Calculated properties

Q: What does PBE+U give for F7 Fe1 Ni1 Sr1 (C2)?
A: The calculated lowest unoccupied minus highest occupied band energy on the Brillouin-zone sampling grid (can exceed the band gap, 0 if smaller than 0.1 eV) is 3.45 eV.

Q: What does DFT (r2SCAN) give for Fe1 O8 Si3 Tl1 (P1̄)?
A: The calculated lowest unoccupied minus highest occupied band energy on the Brillouin-zone sampling grid (can exceed the band gap, 0 if smaller than 0.1 eV) is 2.58 eV.

Q: What does DFT (PBE) give for Co3 Nb2 Pb1 (P6₃/mmc)?
A: The calculated lowest unoccupied minus highest occupied band energy on the Brillouin-zone sampling grid (can exceed the band gap, 0 if smaller than 0.1 eV) is 0.00 eV.

Task: estimate the PBE+U result for Fe1 O9 Ru2 Sr3 (Cmcm).
Answer: calculated lowest unoccupied minus highest occupied band energy on the Brillouin-zone sampling grid (can exceed the band gap, 0 if smaller than 0.1 eV) 0.00 eV

Task: estimate the DFT (r2SCAN) result for Co1 F6 K1 Ni1 (Imma).
Answer: calculated lowest unoccupied minus highest occupied band energy on the Brillouin-zone sampling grid (can exceed the band gap, 0 if smaller than 0.1 eV) 0.21 eV

Q: What does PBE+U give for Al2 K2 O7 V2 (Cm)?
A: The calculated lowest unoccupied minus highest occupied band energy on the Brillouin-zone sampling grid (can exceed the band gap, 0 if smaller than 0.1 eV) is 1.74 eV.

Task: estimate the DFT (r2SCAN) result for Co3 F6 Na1 O2 (P2₁/c).
Answer: calculated lowest unoccupied minus highest occupied band energy on the Brillouin-zone sampling grid (can exceed the band gap, 0 if smaller than 0.1 eV) 0.57 eV

Q: What does DFT (PBE) give for B2 C2 V5 (P6₃/mmc)?
A: The calculated lowest unoccupied minus highest occupied band energy on the Brillouin-zone sampling grid (can exceed the band gap, 0 if smaller than 0.1 eV) is 0.00 eV.

Task: estimate the PBE+U result for ordered K₁.₅Na₀.₅CrF₆ (P4̄m2).
Answer: calculated lowest unoccupied minus highest occupied band energy on the Brillouin-zone sampling grid (can exceed the band gap, 0 if smaller than 0.1 eV) 1.87 eV

Task: estimate the DFT (r2SCAN) result for FeNbO4 (P-1).
Answer: calculated lowest unoccupied minus highest occupied band energy on the Brillouin-zone sampling grid (can exceed the band gap, 0 if smaller than 0.1 eV) 1.88 eV

Task: estimate the DFT (r2SCAN) result for melilite-type Sr₂CoGe₂O₇.
Answer: calculated lowest unoccupied minus highest occupied band energy on the Brillouin-zone sampling grid (can exceed the band gap, 0 if smaller than 0.1 eV) 1.46 eV

Q: What does PBE+U give for O3 Ti1 V1 (R3c)?
A: The calculated lowest unoccupied minus highest occupied band energy on the Brillouin-zone sampling grid (can exceed the band gap, 0 if smaller than 0.1 eV) is 0.82 eV.

Q: What does PBE+U give for Co1 Cs1 O4 Ti1 (Cm)?
A: The calculated lowest unoccupied minus highest occupied band energy on the Brillouin-zone sampling grid (can exceed the band gap, 0 if smaller than 0.1 eV) is 1.52 eV.

Q: What does DFT (r2SCAN) give for As2 Li2 Mn1 O7 (C2/c)?
A: The calculated lowest unoccupied minus highest occupied band energy on the Brillouin-zone sampling grid (can exceed the band gap, 0 if smaller than 0.1 eV) is 1.69 eV.

Task: estimate the DFT (PBE) result for C2 Ni1 W2 (P4/mbm).
Answer: calculated lowest unoccupied minus highest occupied band energy on the Brillouin-zone sampling grid (can exceed the band gap, 0 if smaller than 0.1 eV) 0.00 eV

Q: What does PBE+U give for F2 Fe1 Mo1 O3 (Cmcm)?
A: The calculated lowest unoccupied minus highest occupied band energy on the Brillouin-zone sampling grid (can exceed the band gap, 0 if smaller than 0.1 eV) is 2.29 eV.

Task: estimate the PBE+U result for Mn1 O4 P1 Rb1 (P2₁).
Answer: calculated lowest unoccupied minus highest occupied band energy on the Brillouin-zone sampling grid (can exceed the band gap, 0 if smaller than 0.1 eV) 3.28 eV

Task: estimate the DFT (r2SCAN) result for Ba3Co2O6 (I4/mmm).
Answer: calculated lowest unoccupied minus highest occupied band energy on the Brillouin-zone sampling grid (can exceed the band gap, 0 if smaller than 0.1 eV) 0.77 eV

Task: estimate the DFT (r2SCAN) result for K3 Lu1 Mn2 O7 (P6₃/mmc).
Answer: calculated lowest unoccupied minus highest occupied band energy on the Brillouin-zone sampling grid (can exceed the band gap, 0 if smaller than 0.1 eV) 0.00 eV

Q: What does PBE+U give for Cr1 O6 Sm1 Te1 (P3̄1c) (remark: 4f levels left out)?
A: The calculated lowest unoccupied minus highest occupied band energy on the Brillouin-zone sampling grid (can exceed the band gap, 0 if smaller than 0.1 eV) is 2.70 eV.

Task: estimate the DFT (PBE) result for B6 Mg3 Ni20 (Fm3̄m).
Answer: calculated lowest unoccupied minus highest occupied band energy on the Brillouin-zone sampling grid (can exceed the band gap, 0 if smaller than 0.1 eV) 0.00 eV